First-principles data

According to PBEsol on HSE06 geometries, Hf on Si's site next to S on O's site in alpha-quartz SiO2 in P3221 (charge +1, spin 1/2, about C1 symmetry, nucleus: S with 1 Si at 2.13 Å and 1 Hf at 2.74 Å, part of the defect and with the most spin) (remark: the isotropic part lacks core polarization) has an isotropic ³³S hyperfine coupling a of 18.3 MHz and an axial ³³S hyperfine coupling b (A∥ = a + 2b) of 78.1 MHz.